Computed values

Q: What does DFT-r2SCAN give for a Ga atom (bonded to 4 O; 2.73 Å from the defect) at interstitial H (charge -1; as H on metal; nearest metals Zn at 1.8 Å, In at 2.0 Å, In at 2.4 Å, Ga at 2.7 Å and Ga at 2.7 Å) in amorphous InGaZnO4 (cooled at 3 K/ps) (remark: not checked against measurements; a learned potential made the glass; usually not the lowest form at this charge; without the cell's charged background, about 0.2 eV higher per unit of positive charge; with the core hole its sign may differ)?
A: The ΔE_B(Ga 1s, initial state) with respect to the pristine-film Ga average is -0.36 eV and the defect-induced initial-state shift in the Ga 1s binding energy of the same atom is -0.03 eV.